tetragonal HfO₂:Mg,W (P42/nmc, 6.25% Mg and 6.25% W relative to all cations), stress-free, Hf₂₈Mg₂W₂O₆₄ SQS supercell, one configuration / r²SCAN+rVV10 (remark: the tetragonal cell is distorted, and is tetragonal only on average) / average Born effective charge of Mg 2.31 e / average Born effective charge of Hf 5.24 e / average Born effective charge of W 6.67 e / average Born effective charge of O -2.58 e